r²SCAN+rVV10 predicts that SiMe2(NMe2)2 adsorbed on a free monolayer of h-BN (coverage 0.74 per nm², intact) has a shortest nonbonded H···B distance between adsorbate H and surface B of 2.75 Å, a largest-magnitude change in Si-N bond length on adsorption (signed) of 0.019 Å and a largest-magnitude change in C-H bond length on adsorption (signed) of 0.012 Å.